First-principles data

ωB97M-V/SMD//B3LYP-D4 with 12 explicit outer waters run on [Mn(H2O)6]²⁺(aq) + NH3(aq) ⇌ [Mn(NH3)(H2O)5]²⁺(aq) + H2O (remark: this method missed its lab check; the method's mean absolute error on like measurements is 1.8 log units) finished: log10 of the binding constant at 25 °C = 3.8, standard Gibbs energy of reaction at 25 °C = -21.9 kJ/mol
ωB97M-V/C-PCM//B3LYP-D4 with no outer waters run on aqueous complex formation ([Ba(H2O)9]^2+ + HO2^- = [Ba(HO2)(H2O)8]^+ + H2O), ligand, in any protonation state: peroxide (remark: the same calculation in ωB97M-V/SMD missed its lab check) finished: log10 of the binding constant at 25 °C = 8.8